Calculated properties

| Compound | Symmetry | Method | Remark | ΔEf [eV/atom] | measured |
|---|---|---|---|---|---|
| TlInP2Se6 | P-1 | r²SCAN+D3 | D3 may have made this false | -0.38 | - |
| β-LiGaO2 | - | r²SCAN+D3 | - | -2.25 | - |
| cubic perovskite SrTiO3 | - | revPBE | - | -2.96 | formation enthalpy = -1672.4 kJ/mol (298 K) |
| Mn2SiO4 | Pnma | B3LYP | - | -2.50 | formation enthalpy = -413.5 kcal/mol, or -2.562 eV/atom (tephroite, 298 K) |
| tetragonal CdP2 | - | HSEsol | - | -0.18 | - |
| hexagonal CrSi2 | - | vdW-DF2 | - | 0.11 | formation enthalpy = -19.14 kcal/mol, or -0.2767 eV/atom (298 K) |
| CuAs2O4 | P42/mbc | BLYP | it relaxed far from the starting structure | -1.04 | - |
| Ru2VGe | Fm-3m | DFT-r2SCAN | - | -0.42 | - |